LAK on r²SCAN geometries predicts that an In atom (bonded to 5 O at 2.07 to 2.28 Å) in low-density amorphous InGaZnO4 (5.53 g/cm³) (non-defective cell, melt-quench realization 2) (remark: such values missed their lab check, which had only other elements; a learned potential made the glass; the sign means little, as η is near 1) has a ¹¹⁵In C_Q of -96 MHz.
RPBE gives the Σ27 (552)[1-10] symmetric tilt grain boundary in bcc Nb (remark: not checked against measurements) a separation energy of 3.12 J/m^2.
(RPA+rSE)@PBEsol//r²SCAN+rVV10 predicts that the reaction HF(g) → HF(surface, split or whole) on 4H-SiC(0001), with one H on each top Si atom, after adsorbing 3.1 HF per nm² (lateral cell area of 0.98 nm²) (remark: r2SCAN+rVV10 missed its lab check on metals; a rebuilt layer, which a real surface needn't reach; on the hexagonally stacked one of this polytype's two terraces) has an integral reaction energy at this coverage, averaged from zero coverage of -1.00 eV.
r²SCAN predicts that an As dopant on a Sc site (AsSc) in ordered Sc0.125Al0.875N [Cm] (atomically ordered alloy) has a Bader charge on As for defect charge state q = +2 of 2.26 e, a Bader charge on As for defect charge state q = 0 of 1.31 e and a Bader charge on As for defect charge state q = -2 of 0.17 e.